Computed values

- Pb4S2SeTe(10-10) surface in R-3m, t_film = 3.7 Å: SOGGA E_vac − E_VBM 4.38 eV
- Cu5Si(10-10) surface in P-62m, t_film = 3.8 Å: LDA (remark: doubtful: it includes the strain energy of another functional's geometry) γ_surf 1.90 J/m^2
- Nb6CN2 in P-31m: r2SCAN heat of formation -0.91 eV atom⁻¹
- LuCo2Ge2 in I4/mmm, (100) surface, 7.7 Å film: HSE06 density of states within about 0.2 eV of the Fermi energy 0.445 states/eV per atom